Calculated properties

- NiCo₂Ir₁₂ (I4/m), under biaxial strain of +1.6% in the (001) plane, other dimensions fixed: DFT (PBEsol) density of states within about 0.4 eV of the Fermi level 1.174 states/eV per atom, spin polarisation near the Fermi level -3.08 %, largest spin moment on one atom 1.335 μB, energy relative to the unstrained cell 16.33 meV/atom, mean in-plane stress, positive in tension 11.81 GPa
- Ba2ScSnO6 (P4/mmm), P4/mmm order with 33% unlike pairs: r2SCAN meta-GGA density of states within about 0.4 eV of the Fermi level 0.717 states/eV per atom, energy relative to the Fm-3m order 19.85 meV/atom
- CdErCsTe₃ (Cmcm): DFT (PBEsol) density of states within about 0.4 eV of the Fermi level 0.856 states/eV per atom, spin polarisation near the Fermi level -74.18 %, largest spin moment on one atom 2.620 μB
- ZrPdCuIn (P42/mmc): r2SCAN meta-GGA density of states within about 0.4 eV of the Fermi level 0.402 states/eV per atom
- In₂Bi₂AgAu₃ (Cm): HSE06 hybrid DFT density of states within about 0.4 eV of the Fermi level 0.321 states/eV per atom
- ZnNiAs (Pmn2₁): AM05 density of states within about 0.4 eV of the Fermi level 0.417 states/eV per atom
- Ta₃HfSiC₂ (Cmcm): DFT (PBEsol) density of states within about 0.4 eV of the Fermi level 0.368 states/eV per atom, shear modulus (Hill average) 115.3 GPa, Young's modulus (Hill average) 298.5 GPa, Poisson's ratio (Hill average) 0.294, longitudinal speed of sound in a polycrystal 5.425 km/s, transverse speed of sound in a polycrystal 2.930 km/s
- WSb₂ (Pnnm): DFT-LDA density of states within about 0.4 eV of the Fermi level 0.759 states/eV per atom
- CoRh₇ (I4/mmm): HSE06 hybrid DFT density of states within about 0.4 eV of the Fermi level 0.742 states/eV per atom, largest spin moment on one atom 2.484 μB
- Sn5S6Te4 (P3m1), +1.6% biaxial strain in the (0001) plane, other dimensions held: TM density of states within about 0.4 eV of the Fermi level 0.243 states/eV per atom
- ordered Sc₂P₀.₅As₀.₅Bi (P2/m), ordered P2/m structure with 46% unlike-atom pairs: MS0 density of states within about 0.4 eV of the Fermi level 0.255 states/eV per atom
- Bi₂PtPdO₈ (P2/m), ε_biax = +1% in the (100) plane: r2SCAN meta-GGA density of states within about 0.4 eV of the Fermi level 0.344 states/eV per atom
- Ti2Zr2Se7Te (Pm): rev-vdW-DF2 density of states within about 0.4 eV of the Fermi level 0.315 states/eV per atom
- CuCoBa₂N₂ (Pmmm): AM05 density of states within about 0.4 eV of the Fermi level 0.687 states/eV per atom, largest spin moment on one atom 0.887 μB
- ordered Ni₄Zn₂.₅Hg₀.₅Ge (Cmmm), ε_biax = +1.6% in the (001) plane: r2SCAN meta-GGA density of states within about 0.4 eV of the Fermi level 0.470 states/eV per atom, energy relative to the unstrained cell 1.257 meV/atom, mean in-plane stress, positive in tension 1.722 GPa
- Y₅LaAs₆ (C2/m), under biaxial strain of +2% in the (010) plane, other dimensions fixed: r2SCAN meta-GGA density of states within about 0.4 eV of the Fermi level 0.079 states/eV per atom, energy relative to the unstrained cell 11.59 meV/atom, mean in-plane stress, positive in tension 3.537 GPa
- Al₄MoNb₃ (P-1): HSE06 hybrid DFT density of states within about 0.4 eV of the Fermi level 0.527 states/eV per atom
- Hf2SnV2S10 (P-3m1), on the lattice of Hf2SnV2Se10: r²SCAN+rVV10 density of states within about 0.4 eV of the Fermi level 0.357 states/eV per atom, spin polarisation near the Fermi level 86.13 %, largest spin moment on one atom 1.428 μB
- Ga₄InHgTe₈ (P-42m): DFT-LDA density of states within about 0.4 eV of the Fermi level 0.345 states/eV per atom
- spinel Ni₂CoO₄ (Fd-3m): DFT (PBEsol) (remark: doubtful) density of states within about 0.4 eV of the Fermi level 0.401 states/eV per atom, spin polarisation near the Fermi level -80.65 %, largest spin moment on one atom 2.303 μB
- Al₉Mn₃Y (C2/m): HISS density of states within about 0.4 eV of the Fermi level 0.261 states/eV per atom
- Nb3Mo13 (Amm2): r²SCAN+SOC density of states within about 0.4 eV of the Fermi level 0.524 states/eV per atom
- ordered ZrAl₁.₅Ga₀.₅ (Fmmm): DFT (PBEsol) density of states within about 0.4 eV of the Fermi level 0.440 states/eV per atom
- FeLiO₂ (I4₁/amd), ↑↑↓↓ spin order: r2SCAN meta-GGA density of states within about 0.4 eV of the Fermi level 0.133 states/eV per atom, largest spin moment on one atom 4.126 μB; vs lab value: FeLiO2 (tetragonal, I41/amd): ordered moment 4.5 μB (for Fe, 77 K)